Computed values

Task: estimate the OFR2 result for MgYZn2Al [I-4m2] (on the lattice of MgYZn2In).
Answer: density of states N(E) averaged over approximately EF ± 0.2 eV 0.462 states/eV per atom

Q: What does r2SCAN give for Sb3GaS4Te2 [Cm] (same cell size and shape as In3GaS4Te2)?
A: The density of states N(E) averaged over approximately EF ± 0.2 eV is 0.133 states/eV per atom.

Q: What does LDA give for B2 ruthenium aluminide [Pm-3m]?
A: The density of states N(E) averaged over approximately EF ± 0.2 eV is 0.775 states/eV per atom and the average band velocity magnitude at EF is 5.726 10⁵ m/s.

Q: What does rev-vdW-DF2 give for YCu4Al [F-43m] (same cell size and shape as ScCu4Al)?
A: The density of states N(E) averaged over approximately EF ± 0.2 eV is 0.151 states/eV per atom.